cubic Pt in Fm-3m, cleavage along a (111) plane decorated with H interstitials, hydrogen sheet concentration 3.72/nm², equivalent to 1 in every 4 primitive planar cells, neutral supercell, split at an interlayer distance of 2.27 Å and then relaxed, H on the exposed face | DFT (r2SCAN) (remark: a lower, probably false magnetic state was set aside) | Bader charge of H: 0.04 e | shortest H-Pt distance: 1.539 Å | height of H above the outermost host atom: 1.54 Å
H_O (one H on an O site) in amorphous In-Ga-Zn oxide with In:Ga:Zn = 1:2:1, Ga–H configuration (1.56 Å), 2.73 Å between H and the closest O, charge state q = 0 | DFT (r2SCAN) (remark: a learned potential made the glass) | Bader charge of H: -0.41 e
cubic Al2 Au1 in Fm-3m, interstitial H (Hᵢ) diffusion, H surrounded by 2 Al and 2 Au at the rate-determining saddle point for three-dimensional diffusion | DFT (r2SCAN) | Bader charge of H: -0.61 e | Bader volume of H: 6.5 Å³
H_i defect in amorphous In-Ga-Zn oxide, cation ratio In:Ga:Zn = 1:3:2, Zn–H configuration (1.77 Å), 2.46 Å between H and the closest O, charge state q = 0 | DFT (r2SCAN) (remark: a learned potential made the glass) | Bader charge of H: -0.08 e
an extra H atom in amorphous Ta4N5, in one cell, at the most stable site, with nearby atoms Ta 2.01, Ta 2.24, Ta 2.31 Å away | DFT (r2SCAN) (remark: a learned potential made the glass) | Bader charge of H: -0.55 e | rough partial volume of H: -1.1 Å³ | largest displacement of a host atom (one of N): 0.19 Å
H_O (one H on an O site) in amorphous In-Ga-Zn oxide with In:Ga:Zn = 3:2:1, defect charge 0, H bridging Zn and Ga at 1.74 and 1.76 Å respectively, H to nearest O 2.54 Å | DFT (r2SCAN) (remark: a learned potential made the glass) | Bader charge of H: -0.49 e
an O vacancy holding one H in amorphous Ga-Zn oxide (Ga:Zn = 2:1), charge 0, with H bonded to Ga at 1.66 Å, Ga at 1.79 Å, and 2.52 Å from the nearest O | DFT (r2SCAN) (remark: a learned potential made the glass) | Bader charge of H: -0.43 e
IrAl in Pm-3m, H trapped at a vacancy of Al, H next to 2 Ir | DFT (r2SCAN) (remark: the real crystal is probably full of vacancies, unlike this ideal one) | Bader charge of H: -0.07 e | Bader volume of H: 3.6 Å³
cubic Ir in Fm-3m, interstitial H atom at a coherent twin interface on the (111) plane | DFT (r2SCAN) | Bader charge of H (on the lowest site in the fault): -0.04 e | distance from H to its nearest atom (on the lowest site in the fault): 1.947 Å | Bader charge of H (far from the fault): -0.02 e | distance from H to its nearest atom (far from the fault): 1.952 Å | relaxation volume (far from the fault): 2.6 Å³
H_O (one H on an O site) in amorphous In-Ga-Zn oxide with In:Ga:Zn = 4:2:3, charge state 0, H bonded to two In atoms (1.89 and 1.91 Å), closest O 2.78 Å away from H | DFT (r2SCAN) (remark: a learned potential made the glass) | Bader charge of H: -0.45 e
orthorhombic Mo1 N1 in Pnma, bound H–vacancy pair, with the vacancy on the Mo site,, H adjacent to 1 N | DFT (r2SCAN) | Bader charge of H: 0.46 e | Bader volume of H: 2.2 Å³
one hydrogen atom introduced into the amorphous Ir₄₅Ta₅₅ structure, highest transition state along the easiest infinite diffusion path in a single cell, Ta neighbor distances 1.80/1.80/1.83 Å | DFT (r2SCAN) (remark: a learned potential made the glass) | Bader charge of H: -0.57 e | rough partial volume of H: 2.0 Å³ | largest displacement of a host atom (one of Ta): 0.28 Å
single H atom trapped in an O vacancy in low-density amorphous InGaZnO₄ (5.53 g cm⁻³), defect charge 0, three In–H bonds of 1.97, 1.98 and 2.39 Å, nearest O at 2.43 Å from H | DFT (r2SCAN) (remark: a learned potential made the glass) | Bader charge of H: -0.50 e
cubic Al1 Ni1 in Pm-3m, H interstitial (Hᵢ), energetically preferred site, H with 2 neighboring Ni | DFT (r2SCAN) | Bader charge of H: -0.62 e | Bader volume of H: 4.4 Å³
an extra H atom in amorphous WN, in one cell, at the highest saddle of the easiest endless path, with nearby atoms N 1.42, W 1.83, W 2.03 Å away | DFT (r2SCAN) (remark: a learned potential made the glass) | Bader charge of H: -0.02 e | rough partial volume of H: 0.4 Å³ | largest displacement of a host atom (one of N): 0.50 Å
Ta2AlC in P63/mmc, H trapped at a vacancy of Al, H next to 3 Ta | DFT (r2SCAN) | Bader charge of H: -0.57 e | Bader volume of H: 6.6 Å³
an O vacancy holding one H in amorphous In-Ga-Zn oxide (In:Ga:Zn = 1:4:1), charge 0, with H bonded to Ga at 1.70 Å, Ga at 1.77 Å, and 2.20 Å from the nearest O | DFT (r2SCAN) (remark: a learned potential made the glass) | Bader charge of H: -0.48 e